Simulation summary

Task: estimate the HSE06-D3//r2SCAN+rVV10 result for Y(MeCp)3 adsorbed on α-cristobalite SiO2(101) with 4.9 single silanols per nm² (adsorbed as the whole molecule, 0.61 per square nanometre) (remark: the same calculation in r2SCAN+rVV10 missed its lab check).
Answer: adsorption energy (negative if bound) -1.51 eV